First-principles data

* Fe5Pt3Ni4 intermetallic in Pm, #6, (001) in-plane biaxial strain of +1.2%: EAM (force field) strain energy 2.983 meV/atom, half-trace of the in-plane stress tensor (compression negative) 2.930 GPa
* strontium hafnium niobium oxide (Sr2HfNbO6) in P4/mmm, #123: DFT-PBE heat of formation -3.05 eV per atom
* Sc2AlGaO6 in R3: MACE-MPA-0 (machine-learned potential) mean atomic volume 10.7 Å³ per atom
* NbScGe2F6 in Amm2, #38: rVV10 (remark: doubtful) density of states within about 0.2 eV of the Fermi energy 0.285 states/eV per atom
* NaSbO3 in P4/mbm: MACE-MPA-0+D3(BJ) (machine-learned potential) bulk modulus B0 149 GPa
* lithium bismuth lead oxide (LiBiPb2O6) in R3, #146, (0001) in-plane biaxial strain of -0.5%: DFT-PBEsol a 5.732 angstrom, unit-cell parameter c 14.64 angstrom, theoretical density 8.684 g/cm3, average nearest-neighbor distance ⟨dNN⟩ 2.172 angstrom, shortest O–neighbor distance in the first coordination shell 2.139 angstrom, first-shell O bond distance (max.) 2.365 angstrom
* titanium niobium oxide (TiNbO4) in Imm2, #44: SevenNet-0 (machine-learned potential) (remark: without LO-TO splitting) highest optical phonon frequency at Γ 602 1/cm
* InB2P3 in R3, #146, (11-20) in-plane biaxial strain of +2%: DFT-PBE a 6.185 angstrom, unit-cell parameter c 18.40 angstrom, theoretical density 3.808 g/cm3, average nearest-neighbor distance ⟨dNN⟩ 2.078 angstrom, shortest P–neighbor distance in the first coordination shell 1.912 angstrom, first-shell P bond distance (max.) 2.651 angstrom
* NaY2ScS4 in C2/m: DFT-r2SCAN theoretical band gap 0.00 eV
* ordered Ge0.875Sn0.125 in P3m1, #156, (0001) in-plane biaxial strain of -1.5%: SevenNet-l3i5 (machine-learned potential) softest optical mode frequency at q = 0 (negative if unstable) 36.92 1/cm
* ordered Zr0.75Hf0.25O2 in Amm2, #38: HSE06@PBE theoretical direct band gap 6.271 eV
* Si2CGe in P3m1, -3.6% uniaxial strain along [0001], other dimensions held: WC density of states within about 0.2 eV of the Fermi energy 0.202 states/eV per atom, ⟨vF⟩ 4.720 10⁵ m/s